First-principles data

Ge substituting for Al (site 6 of 10) in AgAl5 (P3m1) (1 in 40) was studied in SCAN+rVV10, where its density of states within about 0.4 eV of the Fermi level equals 0.362 states/eV per atom.
Within PBEsol, selenium at the sulfur position (3-fold site) in TlMo₆S₈ (R-3) (1 in every 16 substituted) is found to have a density of states within about 0.4 eV of the Fermi level of 0.615 states/eV per atom.
Aluminum at the zinc position (site 1 of 4) in Zn₉AgIr₂ (P4/mmm) (1 in every 36 substituted) was studied in PBEsol, where its density of states within about 0.4 eV of the Fermi level equals 0.301 states/eV per atom.
Within LDA (VWN), Cu₃Li (Pm-3m) is found to have a density of states within about 0.4 eV of the Fermi level of 0.297 states/eV per atom.